DFT results

When KTi6Nb3Pb3Sn2 in I4mm is calculated with r²SCAN+rVV10, the elongation of the equilibrium shape is 1, the flatness of the equilibrium shape is 2.58, the share of the equilibrium shape on its main form of face is 56 %, the mean surface energy of the equilibrium shape is 0.77 J/m² and the formation energy of a 5 nm particle is 0.142 eV per atom.
We ran r²SCAN+rVV10 on KCa2La5Eu4 in P-3m1 and found that its net magnetic moment is 2.7 μB/atom.